Calculated properties

- tetragonal V2RhPd2 [I4/mmm, #139]: r²SCAN+D3(BJ) (remark: doubtful: it includes the strain energy of another functional's geometry) enthalpy of formation -0.3 eV/atom
- CrMn2Al [P4/mmm]: r²SCAN+rVV10 (remark: doubtful) enthalpy of formation -0.2 eV/atom
- orthorhombic KRbAsOF5 [Imm2, #44]: revTPSS (remark: doubtful: it includes the strain energy of another functional's geometry) enthalpy of formation -2.3 eV/atom
- hexagonal Ba3Sr3Ca [P6_3/m, #176]: MS-B86bl (remark: doubtful: it includes the strain energy of another functional's geometry) enthalpy of formation 0.0 eV/atom
- CdHg4Te5 [I-4]: DFT-PBEsol enthalpy of formation -0.2 eV/atom
- monoclinic Ta6Ru5Rh [C2/m, #12]: DFT-HSE06 (remark: doubtful: it includes the strain energy of another functional's geometry) enthalpy of formation -0.6 eV/atom
- RbO4Br [Pnma]: DFT-PBEsol enthalpy of formation -0.5 eV/atom
- ZrTaIr2 [P4/mmm]: DFT-PBEsol enthalpy of formation -0.7 eV/atom
- TiP2S6 [R3], sheet, 1 layer: PET-MAD-S 1.6+D3(BJ) (machine-learned potential) enthalpy of formation -0.7 eV/atom
- rhombohedral GaAl3P3Bi [R3m, #160]: DFT-HSE06 enthalpy of formation -0.4 eV/atom
- orthorhombic CrIr3 [Pmmn, #59]: OFR2 (remark: doubtful: it includes the strain energy of another functional's geometry) enthalpy of formation -0.2 eV/atom
- Ca3PBr3 [Pm-3m]: mBEEF enthalpy of formation -2.0 eV/atom
- monoclinic K2SnSeTe [P2_1/m, #11]: DFT (LDA) (remark: doubtful: it includes the strain energy of another functional's geometry) enthalpy of formation -0.8 eV/atom
- trigonal TaWMo2C4 [P3m1, #156]: DFT-HSE06 (remark: doubtful: it includes the strain energy of another functional's geometry) enthalpy of formation -0.2 eV/atom
- cubic ScHfIrPd [F-43m, #216]: PET-OMat-S (machine-learned potential) enthalpy of formation -0.9 eV/atom
- Ti6Cu4In3Pb3 [Amm2]: DFT-HSE06 enthalpy of formation -0.1 eV/atom